Simulation summary

When K3Ta2NbO9 (space group Cmmm) is calculated with DFT (PBEsol), the E_form is -2.69 eV/atom.
We ran SCAN on Cs2HgS2 (space group I4/mmm) (remark: doubtful: it includes the strain energy of another functional's geometry) and found that its E_form is -1.03 eV/atom.
When BeAg2GeSe4 (space group I-4) is calculated with SCAN+rVV10, the E_form is -0.37 eV/atom.
We ran DFT (PBEsol) on ScNi2Ge2 (space group I4/mmm) and found that its E_form is -0.64 eV/atom.
When LaInOSe2 (space group Aem2) is calculated with hybrid DFT (HSE06), the E_form is -1.95 eV/atom.
We ran DFT (r2SCAN) on ordered GaP0.75Sb0.25 (space group Amm2) and found that its E_form is -0.38 eV/atom.
When Sc3RuAg2 (space group P4/mmm) is calculated with LAK, the E_form is -0.37 eV/atom.
We ran DFT (r2SCAN) on ScCuGe (space group P-62m) and found that its E_form is -0.72 eV/atom.
We ran TM on SrPt3Tl2 (space group P6/mmm) and found that its E_form is -0.33 eV/atom.
We ran optB86b-vdW on Sc2Ge2Se7 (space group C2/m) (remark: doubtful: it includes the strain energy of another functional's geometry) and found that its E_form is -0.68 eV/atom.
We ran r2SCAN+D3(BJ) on ordered CaOBr0.25Cl0.75 (space group Cm) and found that its E_form is -2.45 eV/atom.
We ran RPA@r2SCAN on LiZrRhSi (space group F-43m) and found that its E_form is -0.78 eV/atom.
We ran DFT (r2SCAN) on AlNbO4 (space group F-43m) and found that its E_form is -3.04 eV/atom.
We ran DFT-LDA on PtTa2S3Se3 (space group P3m1) (remark: doubtful: it includes the strain energy of another functional's geometry) and found that its E_form is -0.79 eV/atom.
We ran DFT (r2SCAN) on Ca2Pd3Sb (space group R-3m) and found that its E_form is -0.83 eV/atom.
We ran DFT (PBEsol) on WZrTa2Ge2 (space group I4mm) and found that its E_form is -0.26 eV/atom.
When Al2HfZn3 (space group P4/mmm) is calculated with optB86b-vdW (remark: doubtful: it includes the strain energy of another functional's geometry), the E_form is -0.06 eV/atom.
We ran SevenNet-l3i5 (machine-learned potential) on Ti6NbMoC4 (space group R3m) and found that its E_form is -0.62 eV/atom.
When BaAg2HfSe2S2 (space group C2) is calculated with DFT (PBEsol), the E_form is -1.06 eV/atom.
When ScGeSe3 (space group Cmc2_1) is calculated with OFR2 (remark: doubtful: it includes the strain energy of another functional's geometry), the E_form is -0.97 eV/atom.
When ferroelectric LiNbO3 is calculated with hybrid DFT (HSE06), the E_form is -2.72 eV/atom. As measured, LiNbO3 (R3c) has a formation enthalpy of -1365.2 kJ/mol (hexagonal, 298 K).
We ran optB88-vdW on In2Ga3PAs4 (space group R3m) and found that its E_form is -0.27 eV/atom.
We ran PET-OMat-S (machine-learned potential) on LaRhAl4Si2 (space group P4/mmm) and found that its E_form is -0.63 eV/atom.
We ran PET-OMAD-S (machine-learned potential) on CuIn2 (space group Fm-3m) and found that its E_form is -0.03 eV/atom.
When Ni5ZnAl2 (space group Cmmm) is calculated with hybrid DFT (HSE06) (remark: doubtful: it includes the strain energy of another functional's geometry), the E_form is -0.46 eV/atom.
When SnB2O3Cl2 (space group P31m) is calculated with RPA@r2SCAN, the E_form is -1.69 eV/atom.
When Hf3ZrCN3 (space group P4/mmm) is calculated with DFT (r2SCAN), the E_form is -1.72 eV/atom.
We ran PBEsol+D3(BJ) on ordered GaTe0.25S0.75 (space group P3m1) and found that its E_form is -0.57 eV/atom.
We ran MS1 on Y2InGa (space group Amm2) and found that its E_form is -0.65 eV/atom.
We ran hybrid DFT (HSE06) on GaAl3N3Sb (space group P3m1) (remark: doubtful: it includes the strain energy of another functional's geometry) and found that its E_form is -0.94 eV/atom.
We ran PET-OMat-S (machine-learned potential) on CrFeCoGe (space group F-43m) and found that its E_form is -0.04 eV/atom.
We ran DFT (r2SCAN) on MgCdZnTe3 (space group Cm) and found that its E_form is -0.72 eV/atom.